compound & system & theory & remark & O 1s BE shift from O with 2 bonded H neighbors in H2O vapor (WF of the adsorbate-free surface added) [eV] \\
\hline
clean Co(0001) surface & O atom (bonded to 2 H, and to Co of the surface) of intact adsorbed H2O, θ = 1.19 nm⁻² & RPBE ΔSCF on r2SCAN+rVV10 geometries & not checked against measurements & -1.90 \\